First-principles data

r²SCAN+U run on Al2Mo4O9 (P-3c1, No. 165) finished: net moment = 0.0 μB/atom
r²SCAN run on KBa3La4V8O24(100) surface (P4/mmm, No. 123) finished: surface energy = 1.2 J/m2
r²SCAN+rVV10 run on Pd6AuHg9Te2 (P-4m2) finished: density = 12.25 g/cm³, energy above competing phases = 50 meV/atom, cohesive energy = 2.51 eV/atom, states at Fermi level = 0.29 per eV per atom
r²SCAN+U run on Co2O(AsO4) (C2/c, No. 15) finished: volume = 12 Å³/atom